Calculated properties

At the r2SCAN-D4/SMD//B3LYP-D4 with no outer waters level, the aqueous conversion of [Sn(NH2OH)(H2O)4]²⁺ (roughly square pyramidal, singlet, ligand bound by 1 O on N, protonated at amine N) to [Sn(NH2OH)(H2O)5]²⁺ (pentagonal pyramidal, singlet, ligand bound by 1 O on N, protonated at amine N) (balanced by liquid water; ligand, in any protonation state: hydroxylamine) (remark: not checked against measurements) shows a standard Gibbs energy change at 25 °C of 4.6 kJ/mol.
According to PBE0-D3(BJ)/SMD//B3LYP-D4 with no outer waters, the aqueous conversion of [Pt(C2H6NO)(H2O)2]⁺ (square planar, singlet, ligand bound by 1 alcohol O and 1 amine N) to [Pt(C2H7NO)(OH)(H2O)]⁺ (square planar, singlet, ligand bound by 1 alcohol OH and 1 amine N, protonated at coordinated alcohol O) (balanced by liquid water; ligand, in any protonation state: ethanolamine) (remark: not checked against measurements) has a standard Gibbs energy change at 25 °C of 3.9 kJ/mol.
According to r2SCAN-D4/SMD//B3LYP-D4 with no outer waters, the aqueous conversion of [Ge(HPO4)(H2PO4)(OH)3(H2O)]²⁻ (octahedral, singlet, ligand bound by 2 phosphoryl O, protonated at phosphoryl O ×3) to [Ge(HPO4)2(OH)2]²⁻ (tetrahedral, singlet, ligand bound by 2 phosphoryl O, protonated at phosphoryl O ×2) (balanced by liquid water; ligand, in any protonation state: phosphate) (remark: not checked against measurements) has a standard Gibbs energy change at 25 °C of -3.7 kJ/mol.
At the PBE0-D3(BJ)/SMD//B3LYP-D4 with no outer waters level, the aqueous conversion of [Zr(C2H3O2)(OH)2(H2O)5]⁺ (dodecahedral, singlet, ligand bound by 1 carboxyl O) to [Zr(C2H3O2)(OH)2(H2O)4]⁺ (dodecahedral, singlet, ligand bound by 2 carboxyl O) (balanced by liquid water; ligand, in any protonation state: acetate) (remark: not checked against measurements) shows a standard Gibbs energy change at 25 °C of -14.0 kJ/mol.
According to PBE0-D3(BJ)/SMD//B3LYP-D4 with no outer waters, the aqueous conversion of [Cd(C4H5O6)(H2O)6]⁺ (capped trigonal prismatic, singlet, ligand bound by 1 carboxyl O, protonated at alcohol O ×2 and carboxyl O) to [Cd(C4H5O6)(H2O)4]⁺ (octahedral, singlet, ligand bound by 2 carboxyl O, protonated at alcohol O ×2 and carboxyl O) (balanced by liquid water; ligand, in any protonation state: L-tartrate) (remark: not checked against measurements) has a standard Gibbs energy change at 25 °C of -18.6 kJ/mol.
At the LC-ωPBE-D3(BJ)/SMD//B3LYP-D4 with no outer waters level, the aqueous conversion of [V(C6H5O7)(H2O)3] (octahedral, triplet, ligand bound by 1 alcohol O and 2 carboxyl O, protonated at carboxyl O) to [V(C6H5O7)(H2O)4] (capped trigonal prismatic, triplet, ligand bound by 1 alcohol O and 2 carboxyl O, protonated at carboxyl O) (balanced by liquid water; ligand, in any protonation state: citrate) (remark: not checked against measurements) shows a standard Gibbs energy change at 25 °C of 39.5 kJ/mol.
According to LC-ωPBE-D3(BJ)/SMD//B3LYP-D4 with no outer waters, the aqueous conversion of [BiBr(H2O)7]²⁺ (dodecahedral, singlet) to [BiBr(H2O)5]²⁺ (pentagonal pyramidal, singlet) (balanced by liquid water) (remark: not checked against measurements) has a standard Gibbs energy change at 25 °C of 3.3 kJ/mol.
According to PBE0-D3(BJ)/SMD//B3LYP-D4 with no outer waters, the aqueous conversion of [Ce(C4H5NO4)(H2O)6]⁺ (tricapped trigonal prismatic, doublet, ligand bound by 1 amine N and 2 carboxyl O) to [Ce(C4H6NO4)(OH)(H2O)5]⁺ (square antiprismatic, doublet, ligand bound by 2 carboxyl O, protonated at amine N) (balanced by liquid water; ligand, in any protonation state: iminodiacetate) (remark: not checked against measurements; a structure keeps a stray imaginary mode) has a standard Gibbs energy change at 25 °C of 27.9 kJ/mol.
At the r2SCAN-D4/SMD//B3LYP-D4 with no outer waters level, the aqueous conversion of [Ba(C2O4)(OH)(H2O)6]⁻ (distorted dodecahedral, singlet, ligand bound by 1 carboxyl O) to [Ba(C2O4)(OH)(H2O)4]⁻ (capped trigonal prismatic, singlet, ligand bound by 2 carboxyl O) (balanced by liquid water; ligand, in any protonation state: oxalate) (remark: not checked against measurements) shows a standard Gibbs energy change at 25 °C of -2.6 kJ/mol.
At the PBE0-D3(BJ)/SMD//B3LYP-D4 with no outer waters level, the aqueous conversion of [Hg(C2H8N2)(OH)(H2O)]⁺ (distorted seesaw, singlet, ligand bound by 2 amine N) to [Hg(C2H8N2)(OH)]⁺ (T-shaped, singlet, ligand bound by 2 amine N) (balanced by liquid water; ligand, in any protonation state: ethylenediamine) (remark: not checked against measurements) shows a standard Gibbs energy change at 25 °C of -7.4 kJ/mol.
According to PBE0-D3(BJ)/SMD//B3LYP-D4 with no outer waters, the aqueous conversion of [TeO(C2HO4)2(OH)3]⁻ (octahedral, singlet, ligand bound by 2 carboxyl O, protonated at carboxyl O ×2) to [Te(C2O4)2(OH)3]⁻ (octahedral, singlet, ligand bound by 3 carboxyl O) (balanced by liquid water; ligand, in any protonation state: oxalate) (remark: not checked against measurements) has a standard Gibbs energy change at 25 °C of -1.6 kJ/mol.
According to PBE0-D3(BJ)/SMD//B3LYP-D4 with no outer waters, the aqueous conversion of [Sc(H3SiO4)(OH)(H2O)4]⁺ (octahedral, singlet, ligand bound by 1 O, protonated at O ×3) to [Sc(H3SiO4)(OH)(H2O)6]⁺ (dodecahedral, singlet, ligand bound by 1 O, protonated at O ×3) (balanced by liquid water; ligand, in any protonation state: silicate) (remark: not checked against measurements; a structure keeps a stray imaginary mode) has a standard Gibbs energy change at 25 °C of 50.2 kJ/mol.
According to LC-ωPBE-D3(BJ)/SMD//B3LYP-D4 with no outer waters, the aqueous conversion of [Ti(C2H3O2)(H2O)5]²⁺ (pentagonal bipyramidal, doublet, ligand bound by 2 carboxyl O) to [Ti(C2H3O2)(H2O)5]²⁺ (octahedral, doublet, ligand bound by 1 carboxyl O) (ligand, in any protonation state: acetate) (remark: not checked against measurements) has a standard Gibbs energy change at 25 °C of -3.0 kJ/mol.
According to LC-ωPBE-D3(BJ)/SMD//B3LYP-D4 with no outer waters, the aqueous conversion of [V(C2H5NO2)(OH)(H2O)4]²⁺ (octahedral, triplet, ligand bound by 1 carboxyl O, protonated at amine N) to [V(C2H4NO2)(H2O)4]²⁺ (octahedral, triplet, ligand bound by 1 amine N and 1 carboxyl O) (balanced by liquid water; ligand, in any protonation state: glycinate) (remark: not checked against measurements) has a standard Gibbs energy change at 25 °C of 7.3 kJ/mol.
At the LC-ωPBE-D3(BJ)/SMD//B3LYP-D4 with no outer waters level, the aqueous conversion of [Ce(C4H5NO4)(H2O)6]⁺ (tricapped trigonal prismatic, doublet, ligand bound by 1 amine N and 2 carboxyl O) to [Ce(C4H6NO4)(OH)(H2O)6]⁺ (square antiprismatic, doublet, ligand bound by 1 carboxyl O, protonated at amine N) (balanced by liquid water; ligand, in any protonation state: L-aspartate) (remark: not checked against measurements) shows a standard Gibbs energy change at 25 °C of 33.9 kJ/mol.
According to PBE0-D3(BJ)/SMD//B3LYP-D4 with no outer waters, the aqueous conversion of [MoO2(C3H2O4)(C3H3O4)(OH)]²⁻ (distorted octahedral, singlet, ligand bound by 3 carboxyl O, protonated at carboxyl O) to [MoO2(C3H2O4)2]²⁻ (octahedral, singlet, ligand bound by 4 carboxyl O) (balanced by liquid water; ligand, in any protonation state: malonate) (remark: not checked against measurements) has a standard Gibbs energy change at 25 °C of -4.1 kJ/mol.
At the ωB97M-V/SMD//B3LYP-D4 with 12 explicit outer waters and a learned potential's vibrations level, the aqueous conversion of [Y(C2O4)(OH)(H2O)5] (dodecahedral, singlet, ligand bound by 2 carboxyl O) to [Y(C2O4)(OH)(H2O)4] (pentagonal bipyramidal, singlet, ligand bound by 2 carboxyl O) (balanced by liquid water; ligand, in any protonation state: oxalate) (remark: not checked against measurements; unsure by about 10 kJ/mol) shows a standard Gibbs energy change at 25 °C of 4.0 kJ/mol.
According to ωB97M-V/SMD//B3LYP-D4 with no outer waters, the aqueous conversion of [VO(C4H4O6)(OH)(H2O)2] (distorted octahedral, singlet, ligand bound by 1 alcohol O and 1 carboxyl O, protonated at alcohol O and carboxyl O) to [VO(C4H4O6)(OH)(H2O)] (octahedral, singlet, ligand bound by 1 alcohol O, 1 alcohol OH and 1 carboxyl O, protonated at carboxyl O and coordinated alcohol O) (balanced by liquid water; ligand, in any protonation state: L-tartrate) (remark: not checked against measurements) has a standard Gibbs energy change at 25 °C of 3.2 kJ/mol.
According to PBE0-D3(BJ)/SMD//B3LYP-D4 with no outer waters, the aqueous conversion of [TeO2(C2H4NO2)2(OH)]⁻ (distorted octahedral, singlet, ligand bound by 2 amine N and 1 carboxyl O) to [TeO(C2H4NO2)2(OH)3]⁻ (octahedral, singlet, ligand bound by 2 amine N) (balanced by liquid water; ligand, in any protonation state: glycinate) (remark: not checked against measurements) has a standard Gibbs energy change at 25 °C of 7.7 kJ/mol.
According to ωB97M-V/SMD//B3LYP-D4 with no outer waters, the aqueous conversion of [Cu(NO3)3(H2O)2]⁻ (square pyramidal, doublet, ligand bound by 3 O) to [Cu(NO3)3(H2O)]⁻ (square pyramidal, doublet, ligand bound by 4 O) (balanced by liquid water; ligand, in any protonation state: nitrate) (remark: not checked against measurements) has a standard Gibbs energy change at 25 °C of -2.2 kJ/mol.
At the PBE0-D3(BJ)/SMD//B3LYP-D4 with no outer waters level, the aqueous conversion of [Cu(C6H6NO6)(H2O)2]⁻ (octahedral, doublet, ligand bound by 1 amine N and 3 carboxyl O) to [Cu(C6H6NO6)(H2O)]⁻ (trigonal bipyramidal, doublet, ligand bound by 1 amine N and 3 carboxyl O) (balanced by liquid water; ligand, in any protonation state: nitrilotriacetate) (remark: not checked against measurements) shows a standard Gibbs energy change at 25 °C of -9.3 kJ/mol.
At the ωB97M-V/SMD//B3LYP-D4 with no outer waters level, the aqueous conversion of [Y(NO3)(OH)(H2O)5]⁺ (distorted dodecahedral, singlet, ligand bound by 2 O) to [Y(NO3)(OH)(H2O)4]⁺ (pentagonal bipyramidal, singlet, ligand bound by 2 O) (balanced by liquid water; ligand, in any protonation state: nitrate) (remark: not checked against measurements) shows a standard Gibbs energy change at 25 °C of 3.4 kJ/mol.
According to LC-ωPBE-D3(BJ)/SMD//B3LYP-D4 with no outer waters, the aqueous conversion of [Fe(C2H3O2)2(H2O)4] (octahedral, quintet, ligand bound by 2 carboxyl O) to [Fe(C2H3O2)2(H2O)2] (octahedral, quintet, ligand bound by 4 carboxyl O) (balanced by liquid water; ligand, in any protonation state: acetate) (remark: not checked against measurements) has a standard Gibbs energy change at 25 °C of -9.7 kJ/mol.
According to ωB97M-V/SMD//B3LYP-D4 with no outer waters, the aqueous conversion of [Ce(C3H6NO3)(H2O)6]²⁺ (capped square antiprismatic, doublet, ligand bound by 1 alcohol OH, 1 amine N and 1 carboxyl O, protonated at coordinated alcohol O) to [Ce(C3H6NO3)(H2O)5]²⁺ (dodecahedral, doublet, ligand bound by 1 alcohol OH, 1 amine N and 1 carboxyl O, protonated at coordinated alcohol O) (balanced by liquid water; ligand, in any protonation state: L-serinate) (remark: not checked against measurements) has a standard Gibbs energy change at 25 °C of 4.6 kJ/mol.